DFT results

r²SCAN+rVV10 gives a 5-atom Pt cluster on TiN(111), with a full layer of NH in the places of the next N (unreacted with the surface) (remark: this method missed its lab check; a lower flat form between the capping groups may have been missed; a larger cell may hold a lower, longer shape; rests on an intact structure that is metastable against reacting with the surface; an idealized termination) an energy of the heaped or upright form less the flat-lying form of -1.00 eV. r²SCAN+rVV10 predicts that a 2-atom tungsten nucleus on the clean α-MoO<sub>3</sub>(010) surface (non-reacted adsorption configuration) (remark: this method missed its lab check; a much lower form may have been missed) has an energy of the heaped or upright form less the flat-lying form of 3.82 eV.